With PBEsol + Boltzmann transport with a constant mean free path, we obtain for monoclinic CaCu (P21/m, monoclinic) (r2SCAN-optimized geometry with lattice parameters b < a < c) (remark: not checked against measurements) a transverse orbital magnetoresistance Δρ/ρ at Bλ = 100 T nm (averaged over three axes) of 5.0 %, a transverse orbital magnetoresistance Δρ/ρ at Bλ = 1000 T nm (averaged over three axes) of 86 %, an orbital Δρ/ρ (B ∥ I, three-axis average, Bℓ = 100 T nm) of 1.8 % and an orbital Δρ/ρ (B ∥ I, three-axis average, Bℓ = 1000 T nm) of 20 %.